Simulation summary

We ran HSE06 at r2SCAN's lattice on C on Si's site next to C on Si's site in 3C-SiC (F-43m) (3C polytype, charge +1, Cs symmetry, local vibrational mode: the highest of 5) (remark: may lie within the host's longitudinal optical band) and found that its harmonic vibrational frequency is 1029 1/cm. We ran HSE06 hybrid DFT on a N atom occupying an O lattice site paired with a La atom occupying a Zr lattice site (N_O–La_Zr) in ordered Hf₀.₅Zr₀.₅O₂ (Pc, monoclinic) (chemically ordered alloy, most stable configuration at every charge state) (remark: the supercell may bias an open shell's anisotropy; not checked against measurements) and found that its strain derivative of the defect formation energy, dE_f/dε, for biaxial tension in the (001) plane, q = +1, E_F at the VBM is -294 meV/% and its rate of change of formation energy with axial tensile strain, stress applied along [100] only, charge +1, electron chemical potential at the valence band maximum is -136 meV/%.